Calculated properties

Crystal & Space group & Theory & Density of states within about 0.4 eV of the Fermi level [states/eV per atom] \\
\hline
ZrTa2C3 & Immm, No. 71 & PBE & 0.290 \\